r2SCAN+rVV10//rev-vdW-DF2 predicts that Ru(101̄5) with adsorbed CH₂CH (remark: the same calculation in rev-vdW-DF2 missed its lab check) has a formation energy (against CH4(g) and H2(g)) of 1.18 eV.